[hybrid DFT (HSE06)] diamond cubic Si in Fd-3m, Cd on Si's site, charge 0, spin 1, about C3v symmetry, nucleus: Si with 3 Si at 2.33 Å and 1 Cd at 2.47 Å, 4.18 Å from the atom with the most spin (remark: the ground state is unsure; rough, as it's sensitive to the k-mesh; the isotropic part lacks core polarization): isotropic hyperfine constant a(²⁹Si) = 11.1 MHz, silicon-29 dipolar hyperfine coupling constant (A∥ − A_iso)/2 = 0.83 MHz
[PBEsol on HSE06 geometries] 3C-SiC in F-43m, vacancy of Si, 3C polytype, charge +1, spin 1/2, about C2v symmetry, nucleus: Si with 4 C at 1.85 to 1.90 Å, 1.85 Å from the atom with the most spin, mean of 6 alike (remark: a lower, rearranged state exists; the state is in doubt; may be spin-contaminated; the isotropic part lacks core polarization): isotropic hyperfine constant a(²⁹Si) = 16.8 MHz, silicon-29 dipolar hyperfine coupling constant (A∥ − A_iso)/2 = 0.35 MHz